Calculations on the TS1 structure for attack of H3PO4 on WO2(OH)-OWO2OH (a molecular model of WO3) leading to W–O cleavage in water (1 further explicit water, etchant at 1 mol/L, a path on which the metal first binds the new group; at this point: W-O forms) with B3LYP-D4/C-PCM yield an internuclear distance of the scissile W–O bond to the leaving group of 1.861 Å, a magnitude of the imaginary wavenumber of 57 cm-1, a bond-forming W–O distance of 2.887 Å and an angle θ between the incipient bond and the bond to the leaving group (LG) of 79 °.